Simulation summary

compound  system  method  remark  result
gaseous Co(OAc)2⁻  triplet, rearranged, anion of: bis(acetato)cobalt  ωB97X-D3(BJ)  -  Hirshfeld partial charge on cobalt 0.11 e; Hirshfeld spin density on Co 1.94
gaseous CoO⁺  quintet, cation of: cobalt monoxide  ωB97X-D3(BJ)  -  Hirshfeld partial charge on cobalt 1.05 e; Hirshfeld partial charge on oxygen -0.05 e; Hirshfeld spin density on Co 2.71; Hirshfeld spin density on O 1.29
gaseous CoF(CO)3⁺  quartet, cation of: tricarbonylfluorocobalt  ωB97X-D3(BJ)  a ground state's spin is unsure  Hirshfeld partial charge on cobalt 0.44 e; Hirshfeld partial charge on fluorine -0.25 e; charge per CO ligand (Hirshfeld) 0.27 e; Hirshfeld spin density on Co 2.60; Hirshfeld spin density on F 0.25; ρ_spin per CO ligand (Hirshfeld) 0.05
gaseous CoHCl  name: chlorohydridocobalt  ωB97X-D3(BJ)  -  Hirshfeld partial charge on cobalt 0.47 e; Hirshfeld partial charge on hydrogen -0.16 e; Hirshfeld partial charge on chlorine -0.31 e; Hirshfeld spin density on Co 2.90; Hirshfeld spin density on H 0.02; Hirshfeld spin density on Cl 0.08
gaseous CoEt(CO)3⁺  doublet, cation of: tricarbonyl(ethyl)cobalt  ωB97X-D3(BJ)  -  Hirshfeld partial charge on cobalt 0.15 e; sum of Hirshfeld atomic charges over the CH2CH3 ligand 0.28 e; charge per CO ligand (Hirshfeld) 0.19 e; Hirshfeld spin density on Co 1.08; Hirshfeld ρ_spin(C₂H₅) -0.12; min. Hirshfeld spin on one CO ligand 0.00
gaseous CoCp(C2H4)  name: (cyclopentadienyl)(ethylene)cobalt  ωB97X-D3(BJ)  -  Hirshfeld partial charge on cobalt 0.20 e; Hirshfeld fragment charge of Cp -0.16 e; ethylene ligand charge (Hirshfeld) -0.04 e; Hirshfeld spin density on Co 1.96; Hirshfeld ρ_spin(Cp) 0.13; Hirshfeld spin population on the ethylene ligand -0.09
gaseous CoO(OH)⁻  quartet, anion of: hydroxooxocobalt  ωB97X-D3(BJ)  -  Hirshfeld partial charge on cobalt 0.02 e; Hirshfeld partial charge on the terminal oxygen bound to the central cobalt -0.61 e; Hirshfeld charge of the hydroxo ligand -0.40 e; Hirshfeld spin density on Co 2.43; Hirshfeld spin population of the monatomic O ligand on the central Co 0.50; Hirshfeld spin population of the OH ligand 0.07
gaseous Co(NH2)⁺  quartet, cation of: amidocobalt  ωB97X-D3(BJ)  -  Hirshfeld partial charge on cobalt 0.87 e; net charge on the amido ligand from Hirshfeld population analysis 0.13 e; Hirshfeld spin density on Co 2.47; Hirshfeld ρ_spin(NH2) 0.53
gaseous Co(MeCp)H⁻  triplet, anion of: hydrido(methylcyclopentadienyl)cobalt  ωB97X-D3(BJ)  -  Hirshfeld partial charge on cobalt -0.17 e; Hirshfeld (stockholder) charge of the MeCp moiety -0.57 e; Hirshfeld partial charge on the terminal hydrogen bound to the central cobalt -0.26 e; Hirshfeld spin density on Co 1.92; Hirshfeld spin on the C₅H₄Me ligand 0.06; Hirshfeld spin population of the monatomic H ligand on the central Co 0.01
gaseous CoCp(CNMe)⁻  doublet, anion of: (cyclopentadienyl)(methyl isocyanide)cobalt  ωB97X-D3(BJ)  -  Hirshfeld partial charge on cobalt -0.03 e; Hirshfeld fragment charge of Cp -0.50 e; Hirshfeld charge on the methyl isocyanide ligand -0.47 e; Hirshfeld spin density on Co 1.55; Hirshfeld ρ_spin(Cp) 0.05; Hirshfeld spin population on the methyl isocyanide ligand -0.59
gaseous CoClBr2⁺  quartet, rearranged, cation of: dibromochlorocobalt  ωB97X-D3(BJ)  -  Hirshfeld partial charge on cobalt 0.52 e; Hirshfeld partial charge on chlorine -0.11 e; Hirshfeld charge on each Br atom 0.30 e; Hirshfeld spin density on Co 2.70; Hirshfeld spin density on Cl 0.21; Hirshfeld spin density on each bromine atom 0.05
gaseous CoBr2  name: cobalt dibromide  ωB97X-D3(BJ)  -  Hirshfeld partial charge on cobalt 0.39 e; Hirshfeld charge on each Br atom -0.19 e; Hirshfeld spin density on Co 2.67; Hirshfeld spin density on each bromine atom 0.16